DFT results

SrAl4Sb2O12 in I4/m by r2SCAN → Bader partial charge averaged over Sr sites 1.73 e, Bader partial charge averaged over Al sites 2.59 e, Bader partial charge averaged over Sb sites 3.09 e, Bader partial charge averaged over O sites -1.52 e
ScCoIr2Ga4 in R-3m by r2SCAN → Bader partial charge averaged over Sc sites 1.58 e, Bader partial charge averaged over Co sites 0.03 e, Bader partial charge averaged over Ir sites -1.47 e, Bader partial charge averaged over Ga sites 0.33 e
TaHSeS in R3m by r2SCAN+rVV10 → Bader partial charge averaged over Ta sites 1.97 e, Bader partial charge averaged over H sites -0.47 e, Bader partial charge averaged over Se sites -0.65 e, Bader partial charge averaged over S sites -0.86 e
BaSrAs3 in Cmmm by r2SCAN+rVV10 → Bader partial charge averaged over Ba sites 1.30 e, Bader partial charge averaged over Sr sites 1.40 e, Bader partial charge averaged over As sites -0.90 e
TlSrPuCl6 in P-31c by r2SCAN+U → Bader partial charge averaged over Tl sites 0.81 e, Bader partial charge averaged over Sr sites 1.64 e, Bader partial charge averaged over Pu sites 2.07 e, Bader partial charge averaged over Cl sites -0.75 e
PdZr3S6 in R-3 by r2SCAN → Bader partial charge averaged over Pd sites 0.31 e, Bader partial charge averaged over Zr sites 2.10 e, Bader partial charge averaged over S sites -1.10 e
Al2TeSeCl2 in Cm by r2SCAN+rVV10 → Bader partial charge averaged over Al sites 2.24 e, Bader partial charge averaged over Te sites -1.33 e, Bader partial charge averaged over Se sites -1.48 e, Bader partial charge averaged over Cl sites -0.84 e
RbAuCl2 in R-3m by r2SCAN+rVV10 → Bader partial charge averaged over Rb sites 0.88 e, Bader partial charge averaged over Au sites 0.28 e, Bader partial charge averaged over Cl sites -0.58 e
YCo2Sb2 in I4/mmm by r2SCAN → Bader partial charge averaged over Y sites 1.70 e, Bader partial charge averaged over Co sites -0.28 e, Bader partial charge averaged over Sb sites -0.57 e
Y2MoC2 in P42/mnm by r2SCAN → Bader partial charge averaged over Y sites 1.57 e, Bader partial charge averaged over Mo sites 0.66 e, Bader partial charge averaged over C sites -1.90 e
Mn2FeSe4 in C2/m by r2SCAN → Bader partial charge averaged over Mn sites 1.16 e, Bader partial charge averaged over Fe sites 1.07 e, Bader partial charge averaged over Se sites -0.85 e
TiRuAs in P-62m by r2SCAN → Bader partial charge averaged over Ti sites 1.44 e, Bader partial charge averaged over Ru sites -0.55 e, Bader partial charge averaged over As sites -0.89 e
CoS2 in Pnnm by r2SCAN → Bader partial charge averaged over Co sites 0.74 e, Bader partial charge averaged over S sites -0.37 e
Hf2GaBi3 in P-4m2 by r2SCAN → Bader partial charge averaged over Hf sites 1.39 e, Bader partial charge averaged over Ga sites -0.41 e, Bader partial charge averaged over Bi sites -0.79 e
SrAc2H8 in Immm by r2SCAN → Bader partial charge averaged over Sr sites 1.52 e, Bader partial charge averaged over Ac sites 2.00 e, Bader partial charge averaged over H sites -0.69 e
Ag2CdSnS4 in Pmn21 by r2SCAN+rVV10 → Bader partial charge averaged over Ag sites 0.43 e, Bader partial charge averaged over Cd sites 0.95 e, Bader partial charge averaged over Sn sites 1.59 e, Bader partial charge averaged over S sites -0.85 e
AuF3 in P6122 by r2SCAN+rVV10 → Bader partial charge averaged over Au sites 1.59 e, Bader partial charge averaged over F sites -0.53 e
Ba3La3ScTe8 in R-3m by r2SCAN+rVV10 → Bader partial charge averaged over Ba sites 1.34 e, Bader partial charge averaged over La sites 1.66 e, Bader partial charge averaged over Sc sites 1.70 e, Bader partial charge averaged over Te sites -1.34 e
Cr2VI6 in C2/m by r2SCAN+U+rVV10 → Bader partial charge averaged over Cr sites 1.12 e, Bader partial charge averaged over V sites 1.22 e, Bader partial charge averaged over I sites -0.58 e
C12H11Cl2HgNO3 in P-1 by r2SCAN+rVV10 → Bader partial charge averaged over N sites -1.30 e, Bader partial charge averaged over H sites 0.09 e, Bader partial charge averaged over Hg sites 0.94 e, Bader partial charge averaged over C sites 0.33 e, Bader partial charge averaged over O sites -1.18 e, Bader partial charge averaged over Cl sites -0.52 e
Mg2Pd3Zn3 in Pmmm by r2SCAN → Bader partial charge averaged over Mg sites 1.60 e, Bader partial charge averaged over Pd sites -1.05 e, Bader partial charge averaged over Zn sites -0.02 e
Y2Pt3CuGa4 in P-4m2 by r2SCAN → Bader partial charge averaged over Y sites 1.84 e, Bader partial charge averaged over Pt sites -1.59 e, Bader partial charge averaged over Cu sites -0.18 e, Bader partial charge averaged over Ga sites 0.32 e
K2Ca2NpO6 in C2/m by r2SCAN+U → Bader partial charge averaged over K sites 0.84 e, Bader partial charge averaged over Ca sites 1.56 e, Bader partial charge averaged over Np sites 2.74 e, Bader partial charge averaged over O sites -1.26 e
KAuS in Cmcm by r2SCAN+rVV10 → Bader partial charge averaged over K sites 0.82 e, Bader partial charge averaged over Au sites -0.06 e, Bader partial charge averaged over S sites -0.76 e